First-principles data

According to AM05, Ti2N2Se [P-3m1] has a mean density of states in a window of roughly ±0.2 eV centred on E$_{F}$ of 0.173 states/eV per atom.

At the DFT (PBEsol) level, ordered TiRhAs$_{0.5}$P$_{0.5}$ [P-4m2, no. 115] shows a calculated smallest valence-to-conduction band gap at the same k-point of 0.807 eV.

According to DFT (PBEsol), Li$_{2}$Se$_{2}$SnTe$_{2}$Zn [C2, no. 5] (fixed Li$_{2}$CdSnSe$_{2}$Te$_{2}$ cell) has a calculated smallest valence-to-conduction band gap at the same k-point of 0.657 eV.

According to hybrid DFT (HSE06), Br$_{4}$I$_{2}$K$_{2}$Te [I4/m, no. 87] has a calculated band gap of 2.47 eV.

According to hybrid DFT (HSE06), PtPd5 [Cmmm] has a lowest zone-center optical phonon frequency (negative if imaginary) of 100.1 1/cm.

According to MACE-MPA-0 (machine-learned potential), CoGa$_{2}$ [P4/mmm, no. 123] (biaxially strained by -2% in the (110) plane) has an energy difference ΔE with respect to the unstrained lattice of 8.300 meV per atom and an average in-plane stress (tensile positive) of -4.593 GPa.

At the BEEF-vdW level, NiTi$_{4}$Zn [P4/mmm, no. 123] shows a mean atomic volume of 15.6 Å³ per atom.

According to hybrid DFT (HSE06), BeCd4Se3Te2 [Imm2] (at 2 GPa) has a mean atomic volume of 27.6 Å³ per atom.